Calculated properties

crystal & space group & method & result \\
\hline
Li$_{4}$Fe$_{3}$GaO$_{8}$ & R$\bar{3}$m & r2SCAN+U & electron density of states mass 7.6 m_e; effective density of conduction states at 300 K 5.2e+20 per cm³; distance to the next conduction band of its spin 0.00 eV; hole mass 3.4 m_e; hole density of states mass 7.2 m_e; effective density of valence states at 300 K 4.9e+20 per cm³ \\
Hf$_{2}$CuN & Cmcm & r2SCAN & bulk modulus 181 GPa \\
rock-salt strontium monotelluride & - & r2SCAN with spin–orbit coupling & valence split off energy 0.85 eV; valence spin splitting 0.00 meV; valence spin splitting coefficient α 0.00 eV Å; conduction spin splitting 0.00 meV; conduction spin splitting coefficient α 0.00 eV Å \\
Mg$_{4}$In$_{5}$Bi$_{2}$ & P$\bar{1}$ & r2SCAN & states at the Fermi level 0.38 per eV per atom \\